{"formula": "orthorhombic Ba₂IrO₃(010) surface", "sg": "Immm", "case": "8.0 Å thin film", "xc": "PBEsol", "work function Φ [eV]": 2.30}
{"formula": "ZrPdAg", "sg": "P4/nmm", "case": "V substituting for Zr, 1 in 8", "xc": "SOGGA", "substitution energy E_sub [eV]": 1.06}
{"formula": "Rh8Pd", "sg": "I4/mmm", "case": "(100) surface, 8.0 Å film", "xc": "WC", "work function Φ [eV]": 4.27}
{"formula": "orthorhombic La₂PdSi₃", "sg": "Fmmm", "case": "neutral silicon on the palladium site, vs. pure elements, 24 atoms/cell", "xc": "HSE06", "remark": "doubtful: it includes the strain energy of another functional's geometry", "formation enthalpy [eV]": 1.62}
{"formula": "Tl₂ZrBr₆", "case": "(001)-oriented film, about 12 Å thick, orientation given in the ordered crystal's axes, with iodine in place of the outermost bromine", "xc": "HSE06", "calculated direct gap E_g,dir [eV]": 3.306}
{"formula": "tetragonal NbNi", "sg": "P4/nmm", "xc": "r2SCAN", "unit-cell edge length a [Å]": 3.156, "lattice parameter c [Å]": 5.775, "crystallographic density D_x [g/cm³]": 8.752, "mean NN distance [Å]": 2.577, "average distance d_avg from Nb to the 14 nearest atoms [Å]": 2.880}
{"formula": "Sc3Ir3Ge2Si", "sg": "P31m", "case": "neutral Ge vacancy, 27-atom cell, from the pure elements", "xc": "rMS-RPBEl", "remark": "doubtful: it includes the strain energy of another functional's geometry", "formation enthalpy [eV]": 3.28}
{"formula": "rhombohedral Ba₂AuP(112̄0) surface", "sg": "R3m", "case": "6.8 Å thin film", "xc": "PBEsol", "VBM depth below vacuum [eV]": 3.03}